DFT results

Formula; Case; Theory; Remark; Result
Ru(0001), with a full layer of H in fcc hollows; C atom (bonded to F, and to 3 Ru of the surface) of intact adsorbed CF, coverage 0.99 per nm²; r2SCAN ΔSCF on r2SCAN+rVV10 geometries; "not checked against measurements; at best metastable, as a reacted form is lower; a bond of the surface opens"; "XPS chemical shift of C 1s vs. C bonded to 4 H in CH4(g) (adsorbate-free surface work function added) -0.86 eV; initial-state C 1s binding energy shift (vs. C bound to 4 H in gaseous CH4, work function of the adsorbate-free surface added) 4.29 eV; final-state (FS) term of the C 1s CLS (ref. C bound to 4 H in CH4 gas, adsorbate-free surface WF added) -5.15 eV"
α-cristobalite SiO2(101) slab with single (Q3) silanols at a coverage of 4.9 nm⁻²; "C atom (in C13H17O4Zr; bonded to 3 H and O) of the adsorbed product of the step O-Zr(MeCp)2(OMe)* + O3 → O-Zr(MeCp)(OMe)(MeCpO3)* (earlier: Zr(MeCp)2Me(OMe) binds at O-H and loses Me as CH4), coverage 0.61 per nm²"; r2SCAN ΔSCF on r2SCAN+rVV10 geometries; "not checked against measurements; the product may have lower forms"; "core-level C 1s binding-energy shift (relative to C bonded to 3 H and O in gaseous Zr(MeCp)2Me(OMe)) 0.66 eV; initial-state part of the C 1s shift (relative to C bonded to 3 H and O in gaseous Zr(MeCp)2Me(OMe)) 1.25 eV; final-state (screening) part of the C 1s shift (relative to C bonded to 3 H and O in gaseous Zr(MeCp)2Me(OMe)) -0.59 eV"
hydroxylated hexagonal La2O3(0001), with 10.0 OH per nm²; "C atom (in C4H12N2Zr; bonded to 3 H and N; one of 4 alike) of the adsorbed product of the step O-H* + O-Zr(NMe2)3* → (O)2Zr(NMe2)2* + HNMe2 (earlier: Zr(NMe2)4 binds at O-H and loses NMe2 as HNMe2), coverage 0.83 per nm²"; r2SCAN ΔSCF on r2SCAN+rVV10 geometries; "not checked against measurements; one of several forms of this termination; the surface is metastable, as it has a lower form; the product may have lower forms; a little less sure, as it converged slowly"; "C 1s CLS relative to gas-phase Zr(NMe2)4 reference (C bonded to 3 H and N, mean over 8 atoms) -1.74 eV; final-state contribution to the C 1s core-level binding-energy shift relative to C bonded to 3 H and N in gas-phase Zr(NMe2)4, averaged over 8 such atoms -0.89 eV"
hydroxylated α-Al2O3(0001), with 15.3 bridging OH per nm²; "C atom (bonded to 2 H, O and C; C-O 1.41 Å, C-C 1.52 Å; one of 3 alike) of intact adsorbed Ti(OEt)4, coverage 0.73 per nm²"; r2SCAN ΔSCF on r2SCAN+rVV10 geometries; not checked against measurements; "core-level C 1s binding-energy shift (relative to C bonded to 2 H, O and C in gaseous Ti(OEt)4) -0.74 eV; initial-state part of the C 1s shift (relative to C bonded to 2 H, O and C in gaseous Ti(OEt)4) 0.04 eV; final-state (screening) part of the C 1s shift (relative to C bonded to 2 H, O and C in gaseous Ti(OEt)4) -0.78 eV"
pristine Ta(110); "C atom (in C6H14NSi; bonded to H, N and 2 C; one of 2 alike) of reacted SiH3(NiPr2) (split into C6H14NSi (on Ta) and 3 × H (on Ta)), coverage 0.81 per nm²"; PBEsol ΔSCF on r2SCAN+rVV10 geometries; "not checked against measurements; other products may be lower; a charge-transfer final state, so the main line may lie higher"; core-level C 1s binding-energy shift (relative to C bonded to H, N and 2 C in gaseous SiH3(NiPr2), after adding the adsorbate-free surface's work function) -1.14 eV
surface-hydroxylated m-ZrO2(-111) (4.5 OH_br/nm²); "C atom (in C4H9S; bonded to 2 H and 2 C; one of 2 alike) of reacted BuSH (split into C4H9S (on Zr) and H (on O)), coverage 0.75 per nm²"; r2SCAN ΔSCF on r2SCAN+rVV10 geometries; "not checked against measurements; other products may be lower"; "core-level C 1s binding-energy shift (relative to C bonded to 2 H and 2 C in gaseous BuSH, the lower in binding energy of 2 such) -1.52 eV; initial-state part of the C 1s shift (relative to C bonded to 2 H and 2 C in gaseous BuSH, the lower in binding energy of 2 such) -0.26 eV; final-state (screening) part of the C 1s shift (relative to C bonded to 2 H and 2 C in gaseous BuSH, the lower in binding energy of 2 such) -1.26 eV"
clean InAs(110) slab; "C atom (in C2H6N; bonded to 3 H and N; one of 2 alike) of the adsorbed product of the step SiMe3(NMe2) → SiMe3* + NMe2*, coverage 0.64 per nm²"; PBEsol ΔSCF on r2SCAN+rVV10 geometries; "not checked against measurements; the product may have lower forms"; C 1s core-level shift relative to C bonded to 3 H and one N in gas-phase SiMe3(NMe2) -1.63 eV
pristine monoclinic HfO2(001); C atom (bonded to 2 H and C, and to O of the surface) of intact adsorbed C2H4, coverage 0.95 per nm²; HSE06 ΔSCF on r2SCAN+rVV10 geometries; "not checked against measurements; the surface is metastable, as it has a lower form; a bond of the surface opens"; C 1s BE shift (reference: C attached to C and 2 H in C2H4 vapor) 0.66 eV